Calculated properties

orthorhombic AgW5 in Cmmm, -1% equibiaxial strain in (001)
functional: EAM (force field)
strain energy: 4.771 meV atom⁻¹
average in-plane stress (σxx + σyy)/2 (tensile > 0): -4.742 GPa

MnSnNi10 in C2/m
functional: SOGGA
density of states within about 0.4 eV of the Fermi energy: 1.244 states/eV per atom
spin polarization near the Fermi level: -24.77 %
maximum local spin moment: 3.164 μ_B

La2Ir2Ni in Immm
functional: HSE06
bulk elastic modulus: 119 GPa

monoclinic ordered Mg1.5Zn0.5SiO4 in Cm, ε_[001] = +2%, uniaxial
functional: r2SCAN
frequency of the lowest Γ-point optical mode (negative values denote imaginary frequencies): 80.97 cm-1

TlAl3P4 in P3m1
functional: LDA
bulk elastic modulus: 80 GPa

tetragonal Co2PdPt in P4/mmm
functional: HSE06
remark: doubtful: the cell isn't fully relaxed
net magnetization: 1.32 Bohr magnetons per atom

trigonal Se4Te4WZr3 in P3m1, keeping the WMo3Se4Te4 lattice
functional: r2SCAN+rVV10
density of states within about 0.4 eV of the Fermi energy: 0.619 states/eV per atom

tetragonal AlNbPd2 in P4/mmm, 2 GPa
functional: PBEsol
density of states within about 0.2 eV of the Fermi energy: 0.587 states/eV per atom
⟨vF⟩: 4.747 10⁵ m/s

tetragonal LaO2SSc in P4mm
functional: PBEsol
electron effective mass m*: 0.88 m_0

tetragonal BaO2, uniaxially strained by -3% along [100], zero transverse strain
functional: DD-r2SCANH
calculated E_gap: 5.17 eV

Pt3SeS3Te2 in P3m1, -1.2% biaxial strain in the (0001) plane
functional: r2SCAN
density of states within about 0.2 eV of the Fermi energy: 0.252 states/eV per atom

PtTe3 in P4/mmm
functional: PBEsol
average volume per atom: 25.2 Å^3/atom

Mo2VN3 in Amm2
functional: HSE06
calculated E_gap: 0.00 eV

orthorhombic ordered Ta3.5Nb0.5Pt in Amm2
functional: HSE06
formation energy: -0.28 eV atom⁻¹

full-Heusler NbFe2Al in Fm-3m, +2% biaxial strain in the (110) plane
functional: PBEsol
average volume per atom: 12.8 Å^3/atom

hexagonal IrMnV in P63/mmc
functional: HSE06
density of states within about 0.2 eV of the Fermi energy: 0.721 states/eV per atom
elastic modulus C11: 391.3 GPa
elastic modulus C12: 402.4 GPa
elastic modulus C13: 123.3 GPa
elastic modulus C33: 635.7 GPa
elastic modulus C44: 117.8 GPa

tetragonal ordered Rb2S0.5Se0.5 in P4/mmm
functional: PBEsol
calculated minimum direct energy gap: 1.885 eV

LaGd2In in P4/mmm
functional: PBEsol
remark: not the ground state
net magnetization: 3.66 Bohr magnetons per atom

monoclinic Br4NbOTl in C2
functional: rVV10
remark: without LO-TO splitting
top zone-centre optical mode: 645 cm-1

tetragonal AlH5K2 in P4/mmm
functional: r2SCANh
calculated E_gap: 3.32 eV

orthorhombic AgBiCu2 in Pmmn
functional: PET-OMat-S (machine-learned potential)
average volume per atom: 18.2 Å^3/atom

tetragonal ordered LiI0.5Br0.5 in I-42d
functional: r2SCAN+D3(BJ)-ATM
ε(0): 4.7

monoclinic AgCuRb2Se4Zn2 in C2/m
functional: PBEsol
remark: doubtful: the cell and its end members may not have kept one structure
excess enthalpy over a mechanical mixture of Cmme RbAgZnSe2 and Cmme RbCuZnSe2: -0.707 meV atom⁻¹

orthorhombic ordered Cd0.75Zn0.25Te in Pmm2
functional: r2SCAN
average volume per atom: 33.5 Å^3/atom